{"compound": "strontium dicarbide", "space_group": "Pa-3, no. 205", "method": "r²SCAN", "total magnetic moment per atom [Bohr magnetons per atom]": 0.00}
{"compound": "CuMg30GaV16O72", "space_group": "P3, no. 143", "method": "r²SCAN, without spin-orbit coupling, over all directions", "electron effective mass m* [m₀]": 27.94}
{"compound": "RaBON", "space_group": "R3c, no. 161", "method": "r²SCAN+D4", "bulk modulus B0 [GPa]": 59}
{"compound": "WNi5Cu3", "space_group": "Pmm2, no. 25", "method": "r²SCAN", "mean atomic volume [Å³ per atom]": 11.3}
{"compound": "PtRhO4", "space_group": "P2/m, no. 10", "method": "r²SCAN", "crystallographic density Dx [g/cm3]": 9.48, "decomposition energy (negative if stable) [meV per atom]": 11, "cohesive energy (E_coh) [eV per atom]": 4.53, "DOS at EF [per eV per atom]": 0.37}
{"compound": "low-temperature clinopyroxene LiCrSi2O6", "system": "neutral O-site vacancy (VO), at the O-rich extreme", "method": "r²SCAN+U", "energy of formation [eV]": 5.83}
{"compound": "Pt12Cu8Be", "space_group": "C2/m, no. 12", "method": "r²SCAN", "total magnetic moment per atom [Bohr magnetons per atom]": 0.00}
{"compound": "Nd28C2O41", "space_group": "P-1, no. 2", "method": "r²SCAN", "bulk modulus B0 [GPa]": 128}
{"compound": "Cu4Al3Te7", "space_group": "Imm2, no. 44", "method": "r²SCAN", "total magnetic moment per atom [Bohr magnetons per atom]": 0.00}
{"compound": "FeNi9Ga2", "space_group": "P-3m1, no. 164", "method": "r²SCAN", "crystallographic density Dx [g/cm3]": 9.10, "decomposition energy (negative if stable) [meV per atom]": 7, "cohesive energy (E_coh) [eV per atom]": 4.58, "DOS at EF [per eV per atom]": 0.46}
{"compound": "Nd8PoO3(AsO4)7F", "space_group": "P1", "method": "r²SCAN", "mean atomic volume [Å³ per atom]": 13.7}
{"compound": "Cs2LiPO4", "space_group": "Cmc21", "method": "r²SCAN", "shear elastic modulus [GPa]": 15, "modulus of elasticity [GPa]": 39}
{"compound": "Ni6GaGe2Sb", "space_group": "P3m1, no. 156", "method": "r²SCAN", "mean atomic volume [Å³ per atom]": 13.3}
{"compound": "PdPtSe2", "space_group": "P42/m", "method": "HSE", "calculated VBM–CBM gap [eV]": 0.79}
{"compound": "Ni12Cu2Al13Ge2", "space_group": "P4/m", "system": "(120) surface, no spin", "method": "r²SCAN", "E_surf [J m⁻²]": 1.57}
{"compound": "CdZnSi2N4", "space_group": "Pc, no. 7", "method": "HSE", "calculated smallest valence-to-conduction band separation at the same k-point [eV]": 3.95, "calculated SOC-corrected band gap [eV]": 3.59, "crystallographic density Dx [g/cm3]": 5.45, "decomposition energy (negative if stable) [meV per atom]": 61}